Calculated properties

| Formula | Space group | System | Method | Remark | Result |
|---|---|---|---|---|---|
| demicheleite-(Br) (BiSBr) | - | +1.5% axial strain in the [010] direction | PBE+D3(BJ) | - | maximum first-shell bond length around bismuth 3.047 Å; strain averaged over the two transverse directions -0.577 % |
| SrPt2As2 | P4/nmm | - | DFT-r2SCAN | - | density of electronic states g(E) within roughly 0.2 eV on either side of the Fermi level 0.547 states/eV per atom |
| CoTe2 | P6_3/mmc | - | MACE-MPA-0 (machine-learned potential) | doubtful: it includes the strain energy of another functional's geometry | energy per atom referenced to the Pnnm structure 145.8 meV per atom |
| AuTe2I | Pmma | -2.4% uniaxial strain along [010], other dimensions held | PBE+D3 | doubtful | density of electronic states g(E) within roughly 0.2 eV on either side of the Fermi level 0.162 states/eV per atom |
| MoSSe | Cm | (100) plane strained biaxially by -3.6% | PBE+D3(BJ) | doubtful | CBM effective mass 0.43 m0 |
| SiSn | Pmma | (001) plane strained biaxially by -1.6% | DFT-PBEsol | - | E(ε) − E(0) 4.883 meV per atom; mean in-plane normal stress in the tension-positive convention -1.766 GPa |
| CaMgS2 | R-3m | - | DFT-PBEsol | - | atomic volume 20 Å³/atom |
| Ga2SeS | - | two-dimensional crystal, strained +3% along both in-plane axes | DFT-PBEsol | - | E(ε) − E(0) 14.52 meV per atom; average in-plane stress σ2D (+ tensile, − compressive) 2.636 N/m |